NbFeSb half-Heusler, -3% biaxial (001) strain at constant perpendicular cell length | GGA-PBEsol | energy relative to the unstrained cell: 47.94 meV/atom | mean in-plane stress, positive in tension: -15.76 GPa
CuPt-type InAlP$_2$, (0001)-plane biaxial strain: -3% | r²SCAN | energy relative to the unstrained cell: 23.07 meV/atom | mean in-plane stress, positive in tension: -5.552 GPa
CaCl2-type PtO$_2$, -1.5% axial strain in the [001] direction | AM05 | energy relative to the unstrained cell: 2.720 meV/atom | uniaxial stress, positive in tension: -5.213 GPa
NbGaF6 [P312], +0.8% biaxial strain in the (0001) plane | SevenNet-0 (machine-learned potential) (remark: doubtful: it relaxed to a cell whose proportions differ from the given one's by over 8%) | energy relative to the unstrained cell: 0.014 meV/atom | mean in-plane stress, positive in tension: 0.011 GPa
Rb$_2$TlInO$_4$ [P2/m, monoclinic], (010)-plane biaxial strain: +1% | r²SCAN | energy relative to the unstrained cell: 1.569 meV/atom | mean in-plane stress, positive in tension: 1.533 GPa
BN [F-43m], +2.4% uniaxial strain along [001] | AM05 | energy relative to the unstrained cell: 7.432 meV/atom | uniaxial stress, positive in tension: 17.42 GPa
chalcopyrite AgInTe$_2$, (100)-plane biaxial strain: -0.8% | r²SCAN | energy relative to the unstrained cell: 0.559 meV/atom | mean in-plane stress, positive in tension: -0.333 GPa
β-ZnMoO$_4$, -4.5% biaxial (100) strain at constant perpendicular cell length | r²SCAN | energy relative to the unstrained cell: 54.34 meV/atom | mean in-plane stress, positive in tension: -19.68 GPa
K2Ca2BiAs [P4mm], -0.75% biaxial strain in the (001) plane | SevenNet-0 (machine-learned potential) | energy relative to the unstrained cell: 0.384 meV/atom | mean in-plane stress, positive in tension: -0.212 GPa
MgSiO3 post-perovskite [Cmcm], +3.38% shear strain between [010] and [100] | PET-OMat-S (machine-learned potential) | energy relative to the unstrained cell: 1.727 meV/atom | shear stress: 1.954 GPa
SiGe [P6$_3$mc, hexagonal], (10$\bar{1}$0)-plane biaxial strain: +0.5% | PET-MAD-S 1.6 (machine-learned potential) | energy relative to the unstrained cell: 0.655 meV/atom | mean in-plane stress, positive in tension: 0.900 GPa
SrCu [R$\bar{3}$m, rhombohedral], -1% axial strain in the [0001] direction | SevenNet-l3i5 (machine-learned potential) | energy relative to the unstrained cell: 0.262 meV/atom | uniaxial stress, positive in tension: -0.266 GPa